First-principles data

With r2SCAN, we obtain for a dilute Sn solute in YbPdIn2 (space group Cmcm) (remark: it replaces In) a ΔH_sol at saturation of -0.02 eV and a volume change of 0.2 Å³ per solute atom.
Calculations on a dilute Ca solute in full-Heusler Co2MnSi with r2SCAN (remark: it replaces Mn) yield a ΔH_sol at saturation of 2.60 eV, a volume change of 8.4 Å³ per solute atom and a magnetic moment of the solute atom of -0.1 μB.
With r2SCAN, we obtain for a dilute Zn solute in cubic titanium trialuminide (remark: it replaces Al) a ΔH_sol at saturation of 0.09 eV and a volume change of -1.8 Å³ per solute atom.
Calculations on a dilute Al solute in kagome Fe3Sn2 (space group R-3m) with r2SCAN (remark: it replaces Sn) yield a ΔH_sol at saturation of 0.42 eV, a volume change of -5.9 Å³ per solute atom and a magnetic moment of the solute atom of -0.2 μB.